r2SCAN with HSE06 band edges gives a Ti2Pd/c-BN(110) Schottky contact (remark: this method failed its lab check) an n-type Schottky barrier height of 3.20 eV and a p-type Schottky barrier height of 2.59 eV.
r2SCAN+rVV10 with HSE06 band edges predicts that TiAlN2(001) [rock salt (100)]/lanthanum bromide (10-11) (remark: this method failed a lab check: a barrier's change between two metals on one substrate) has an n-type Schottky barrier height of 0.59 eV and a p-type Schottky barrier height of 3.81 eV.
r2SCAN with HSE06 band edges gives a LaPt5/aluminum nitride (0001) Schottky contact (remark: this method failed its lab check) an n-type Schottky barrier height of 2.96 eV and a p-type Schottky barrier height of 2.65 eV.
r2SCAN+rVV10 with HSE06 band edges predicts that Ti5Si4(001)/tin selenide (010) (Cmcm) (remark: this method failed a lab check: a barrier's change between two metals on one substrate) has an n-type Schottky barrier height of -0.03 eV and a p-type Schottky barrier height of 0.52 eV.
r2SCAN with HSE06 band edges gives a pentaniobium trisilicide/silicon(001) Schottky contact, with interfacial Ga (remark: this method failed its lab check) an n-type Schottky barrier height of 0.42 eV and a p-type Schottky barrier height of 0.70 eV.
r2SCAN+rVV10 with HSE06 band edges gives iron(110)/lanthanum lutetium oxide (100) (remark: this method failed a lab check: a barrier's change between two metals on one substrate) an n-type Schottky barrier height of 2.73 eV and a p-type Schottky barrier height of 3.82 eV.
r2SCAN with hybrid band edges gives the 4H-SiC–a-Ga0.8Al0.2O1.09N0.27 interface (remark: a learned potential made the glass; this method failed a lab check: barrier for electrons) a CBO (Ga0.8Al0.2O1.09N0.27 − 4H-SiC) of -0.943 eV.
r2SCAN with HSE06 band edges predicts that a TaSn2/gallium arsenide (001) Schottky contact (remark: this method failed its lab check) has an n-type Schottky barrier height of 0.69 eV and a p-type Schottky barrier height of 0.54 eV.
r2SCAN with HSE06 band edges gives a rhodium dioxide/6H-SiC(000-1) Schottky contact (remark: this method failed its lab check) an n-type Schottky barrier height of 1.71 eV and a p-type Schottky barrier height of 1.20 eV.
r2SCAN with HSE06 band edges predicts that a zirconium/SiGe(001) Schottky contact has an n-type Schottky barrier height of 0.31 eV and a p-type Schottky barrier height of 0.73 eV.
r2SCAN with HSE06 band edges gives a scandium monosilicide/silicon(001) Schottky contact, with interfacial Bi (remark: this method failed its lab check) an n-type Schottky barrier height of 0.27 eV and a p-type Schottky barrier height of 0.85 eV.
r2SCAN+rVV10 with HSE06 band edges gives titanium nitride (001) on top of cadmium fluoride (111) an n-type Schottky barrier height of 0.13 eV.
r2SCAN with HSE06 band edges gives a ScRh3/indium arsenide (001) Schottky contact (remark: this method failed its lab check) an n-type Schottky barrier height of -0.26 eV and a p-type Schottky barrier height of 0.51 eV.
HSE06 gives C-for-Si substitution at the Al/Si interface, Al(001) on Si(001) (1.69×10¹⁴ per cm²) (remark: an idealized interface; the same calculation in r2SCAN failed its lab check) a ΦBn of 0.86 eV and a p-type SBH of 0.29 eV.
r2SCAN with HSE06 band edges predicts that NbCr2 on AlN(0001) (remark: this method failed its lab check) has an n-type Schottky barrier height of 2.92 eV and a p-type Schottky barrier height of 2.68 eV.
r2SCAN with hybrid band edges gives the gallium nitride–a-Nb0.7B0.3O2.2 interface (remark: a learned potential made the glass; this method failed a lab check: barrier for electrons) a CBO (Nb0.7B0.3O2.2 − GaN) of 0.746 eV.
r2SCAN with HSE06 band edges predicts that Rh2P on 3C-SiC(001) (remark: this method failed its lab check) has an n-type Schottky barrier height of 0.94 eV and a p-type Schottky barrier height of 1.28 eV.
r2SCAN+rVV10 with HSE06 band edges gives PaIr3(110)/InGaAs2(100) [zincblende (110)] (remark: this method failed a lab check: a barrier's change between two metals on one substrate) an n-type Schottky barrier height of -0.21 eV and a p-type Schottky barrier height of 0.77 eV.
r2SCAN with HSE06 band edges gives a Zr2Cu/diamond(110) Schottky contact (remark: this method failed its lab check) an n-type Schottky barrier height of 4.27 eV and a p-type Schottky barrier height of 1.03 eV.
HSE06 gives Te in place of Si at the interface of TiSi(010) on Si(110) (1.59×10¹⁴ per cm²) (remark: an idealized interface; the same calculation in r2SCAN failed its lab check) a ΦBn of 0.28 eV and a p-type SBH of 0.87 eV.
r2SCAN with HSE06 band edges predicts that a PtZn/SiGe(001) Schottky contact (remark: this method failed its lab check) has an n-type Schottky barrier height of 0.78 eV and a p-type Schottky barrier height of 0.25 eV.
r2SCAN+rVV10 with HSE06 band edges predicts that trititanium aluminide (10-10)/titanium dioxide (101) (I41/amd) (remark: this method failed a lab check: a barrier's change between two metals on one substrate) has an n-type Schottky barrier height of 0.09 eV and a p-type Schottky barrier height of 3.50 eV.
r2SCAN+rVV10 with HSE06 band edges predicts that niobium diboride (11-20)/disilicon dinitride oxide (110) (remark: this method failed a lab check: a barrier's change between two metals on one substrate) has an n-type Schottky barrier height of 3.36 eV and a p-type Schottky barrier height of 3.29 eV.
r2SCAN with HSE06 band edges gives a NbPt2/AlGaN2(0001) Schottky contact (remark: this method failed its lab check) an n-type Schottky barrier height of 1.94 eV and a p-type Schottky barrier height of 2.24 eV.
r2SCAN+rVV10 with HSE06 band edges predicts that tetragonal molybdenum dioxide (100)/La4Ti3O12(0001) (remark: this method failed a lab check: a barrier's change between two metals on one substrate) has an n-type Schottky barrier height of 3.74 eV and a p-type Schottky barrier height of 0.76 eV.
r2SCAN+rVV10 with HSE06 band edges predicts that diplatinum silicide (100)/tetragonal lead titanate (100) (remark: this method failed a lab check: a barrier's change between two metals on one substrate) has an n-type Schottky barrier height of 1.13 eV and a p-type Schottky barrier height of 1.73 eV.
r2SCAN+rVV10 with HSE06 band edges gives SrMg(100)/CaZnF4(001) (remark: this method failed a lab check: a barrier's change between two metals on one substrate) an n-type Schottky barrier height of 0.47 eV and a p-type Schottky barrier height of 7.35 eV.
r2SCAN with HSE06 band edges predicts that AuCu3 on GaP(001) (remark: this method failed its lab check) has an n-type Schottky barrier height of 1.31 eV and a p-type Schottky barrier height of 0.92 eV.
r2SCAN with HSE06 band edges predicts that a Ru2Si/silicon(110) Schottky contact, with interfacial Ir (remark: this method failed its lab check) has an n-type Schottky barrier height of 0.75 eV and a p-type Schottky barrier height of 0.36 eV.
r2SCAN with HSE06 band edges predicts that an yttrium monosilicide/aluminum nitride (0001) Schottky contact (remark: this method failed its lab check) has an n-type Schottky barrier height of 2.04 eV and a p-type Schottky barrier height of 3.57 eV.
r2SCAN with HSE06 band edges gives PdGe on InAlP2(001) (remark: this method failed a lab check: a barrier's change between two contacts on one III–V crystal; this method failed a lab check: a barrier's change between two nitrides or other such compounds on Si or Ge) an n-type Schottky barrier height of 1.39 eV and a p-type Schottky barrier height of 0.84 eV.
r2SCAN+rVV10 with HSE06 band edges predicts that tin(110)/zirconium disulfide (0001) (remark: this method failed a lab check: a barrier's change between two metals on one substrate) has an n-type Schottky barrier height of 0.26 eV and a p-type Schottky barrier height of 1.41 eV.